{"formula": "spinel tritin tetranitride", "xc": "DFT (r2SCAN)", "centroid of the Sn-projected phonon DOS [cm⁻¹]": 191, "centroid of the N-projected phonon DOS [cm⁻¹]": 530}